Computed values

Crystal & Space group & Theory & Lowest Γ-point phonon frequency excluding acoustic modes (imaginary reported as negative) [1/cm] & Orientationally averaged electronic relative permittivity εr,∞ & Long-wavelength refractive index n∞ averaged over polarisation directions & Double refraction (ne − no) \\
\hline
tetragonal ordered Mg0.8Zn0.2O & I4/m & DFT-PBEsol & 195.5 & 3.540 & 1.881 & 0.021 \\